Simulation summary

* CdI2-type MgI2 in P-3m1: r2SCAN+rVV10 and r2SCAN mean longitudinal polar phonon 31 meV
* PtCoF6 in P-31c, no. 163, temperature: 600 K: r2SCAN+U lattice thermal conductivity (a) 2.8 W/(m K), lattice thermal conductivity (b) 2.8 W/(m K), lattice thermal conductivity (c) 3.8 W/(m K)